{"compound": "rhombohedral perovskite KNbO3", "method": "PBEsol", "lowest photon energy hν with α ≥ 10 μm⁻¹ [eV]": 3.097, "n at 589 nm": 2.632, "absorption index k at 589 nm": 0.000, "experimental value": "KNbO3 (Amm2): refractive index = 2.3"}